First-principles data

formula  symmetry  functional  electronic mean free path ℓ at room temperature calculated with r²SCAN [nm]
Li₂PtH₂  I4/mmm, tetragonal  phonons alone in r²SCAN, at 300 K  35.2
KAlSn  P4/nmm, tetragonal  phonons alone in r²SCAN, at 300 K  8.5
NaPd3H2  P4/mmm  phonons alone in r²SCAN, at 300 K  9.5
ThCr₂B₆  Immm, orthorhombic  phonons alone in r²SCAN, at 300 K  11.8